Calculated properties

orthorhombic Cu2BaSe2, Cu vacancy, 4c site (0.06, 0.25, 0.89), most favorable growth conditions for this defect by r²SCAN with HSE06 band edges -> energy of defect formation with the Fermi level at the gap centre -0.41 eV
SrBa2As4 in Fdd2, As vacancy, 16b position, fractional coordinates 0.09, 0.33, 1.0, optimal growth conditions for forming the defect by r²SCAN+rVV10 with HSE06 band edges (remark: further charges may be stable) -> energy of defect formation with the Fermi level at the gap centre 0.90 eV
HfLi2O3 in C2/c, H interstitial defect, in the growth regime where the defect forms most readily by r²SCAN with HSE06 band edges -> energy of defect formation with the Fermi level at the gap centre 0.92 eV
delafossite AlCuO2 in R-3m, Mg-for-Al substitution, in the growth regime where the defect forms most readily by r²SCAN with HSE06 band edges (remark: further charges may be stable) -> energy of defect formation with the Fermi level at the gap centre -0.49 eV
brookite TiO2 in Pbca, F-for-O substitution, 8c site (0.18, 0.51, 0.35), most favorable growth conditions for this defect by r²SCAN with HSE06 band edges (remark: further charges may be stable) -> energy of defect formation with the Fermi level at the gap centre -1.47 eV
In3AsSe6 in P-1, N-for-Se substitution, Wyckoff 2i, x = 0.29, y = 0.34, z = 0.86, growth conditions giving the defect its lowest formation energy by r²SCAN+rVV10 with HSE06 band edges (remark: further charges may be stable) -> energy of defect formation with the Fermi level at the gap centre 2.82 eV
c-Zr3N4 in I-43d, interstitial Li, in equilibrium with the phases into which the crystal would decompose by r²SCAN with HSE06 band edges -> energy of defect formation with the Fermi level at the gap centre 4.15 eV
SnPbTe2 in R3m, Bi-for-Pb substitution, in the growth regime where the defect forms most readily by r²SCAN+rVV10 with HSE06 band edges (remark: further charges may be stable) -> energy of defect formation with the Fermi level at the gap centre 0.09 eV
SrZn2(AsO4)2 in P21/c, Sr vacancy, in the growth that favours it most by r²SCAN with HSE06 band edges (remark: further charges may be stable) -> energy of defect formation with the Fermi level at the gap centre 2.82 eV
2H-WTe2, O-for-Te substitution, in the growth regime where the defect forms most readily by r²SCAN+rVV10 with HSE06 band edges -> energy of defect formation with the Fermi level at the gap centre 1.25 eV
Sc11Nb3O24 in P1, N on O's site, site 1a at 0.59 0.66 0.62, in the growth that favours it most by r²SCAN with HSE06 band edges -> energy of defect formation with the Fermi level at the gap centre 1.87 eV
AlGa2N3 in Imm2, O-for-N substitution, 4d site at (0, 0.16, 0.76), at the chemical potential limit giving the lowest defect formation energy by r²SCAN with HSE06 band edges -> energy of defect formation with the Fermi level at the gap centre 0.28 eV
ZrHf7O16 in P1, Zr vacancy, in the growth regime where the defect forms most readily by r²SCAN with HSE06 band edges -> energy of defect formation with the Fermi level at the gap centre 1.59 eV
tetragonal InAgS2, In vacancy, in the growth regime where the defect forms most readily by r²SCAN with HSE06 band edges (remark: further charges may be stable) -> energy of defect formation with the Fermi level at the gap centre 2.46 eV
MgCa5Te6 in C2/m, Al-for-Mg substitution, in the growth regime where the defect forms most readily by r²SCAN+rVV10 with HSE06 band edges -> energy of defect formation with the Fermi level at the gap centre 0.98 eV
ZrBaO3 in R-3c, Dy-for-Ba substitution, in the growth regime where the defect forms most readily by r²SCAN with HSE06 band edges (remark: further charges may be stable) -> energy of defect formation with the Fermi level at the gap centre -0.36 eV
BaS2O7 in P-1, N-for-O substitution, Wyckoff 2i, x = 0.17, y = 0.52, z = 0.83, growth conditions giving the defect its lowest formation energy by r²SCAN with HSE06 band edges -> energy of defect formation with the Fermi level at the gap centre 2.22 eV
Al4InSb5 in Imm2, Co-for-In substitution, in the growth regime where the defect forms most readily by r²SCAN+rVV10 with HSE06 band edges -> energy of defect formation with the Fermi level at the gap centre 1.43 eV
ZnMg2O3 in P-3m1, O self-interstitial, in the growth regime where the defect forms most readily by r²SCAN with HSE06 band edges -> energy of defect formation with the Fermi level at the gap centre 3.46 eV
In2Ca3As4 in Pnnm, Li-for-Ca substitution, lattice site 2a (0 0 0), growth environment most favourable for its incorporation by r²SCAN+rVV10 with HSE06 band edges -> energy of defect formation with the Fermi level at the gap centre 0.09 eV
Pb2(SO4)F2 in C2/c, F on O's site, site 8f at 0.09 0.36 0.29, in the growth that favours it most by r²SCAN with HSE06 band edges -> energy of defect formation with the Fermi level at the gap centre 0.57 eV
CdTe, Cr-for-Cd substitution, in the growth regime where the defect forms most readily by r²SCAN+rVV10 with HSE06 band edges -> energy of defect formation with the Fermi level at the gap centre 0.88 eV
Mg2HgSe3 in Cc, Mg on Hg's site, in the growth that favours it most by r²SCAN+rVV10 with HSE06 band edges -> energy of defect formation with the Fermi level at the gap centre -0.05 eV
O3-RhNaO2, Mg-for-Na substitution, in the growth regime where the defect forms most readily by r²SCAN with HSE06 band edges (remark: further charges may be stable) -> energy of defect formation with the Fermi level at the gap centre 1.52 eV
Sc2KF7 in Cmmm, Zr-for-Sc substitution, in the growth regime where the defect forms most readily by r²SCAN with HSE06 band edges -> energy of defect formation with the Fermi level at the gap centre -2.29 eV
rhombohedral GaLaO3, antisite La on the Ga sublattice, in the growth regime where the defect forms most readily by r²SCAN with HSE06 band edges -> energy of defect formation with the Fermi level at the gap centre 4.17 eV
Ta3Bi7O18 in P1, H interstitial defect, in the growth regime where the defect forms most readily by r²SCAN with HSE06 band edges -> energy of defect formation with the Fermi level at the gap centre 0.47 eV
Ga4CdAs4S in R3m, Cd vacancy, in the growth regime where the defect forms most readily by r²SCAN with HSE06 band edges (remark: further charges may be stable) -> energy of defect formation with the Fermi level at the gap centre 1.07 eV
orthorhombic InLiSe2, Se vacancy, lattice site 4a (0.08 0.63 0.38), growth environment most favourable for its incorporation by r²SCAN+rVV10 with HSE06 band edges -> energy of defect formation with the Fermi level at the gap centre 1.12 eV
anti-CdCl2-type Cs2O, F-for-O substitution, in the growth regime where the defect forms most readily by r²SCAN+rVV10 with HSE06 band edges -> energy of defect formation with the Fermi level at the gap centre -0.55 eV
RbCu2VS4 in Ama2, Rb vacancy, in the growth that favours it most by r²SCAN with HSE06 band edges (remark: further charges may be stable) -> energy of defect formation with the Fermi level at the gap centre 0.21 eV
LaSeF in P63/mmc, Zr-for-La substitution, in the growth regime where the defect forms most readily by r²SCAN with HSE06 band edges (remark: further charges may be stable) -> energy of defect formation with the Fermi level at the gap centre 0.90 eV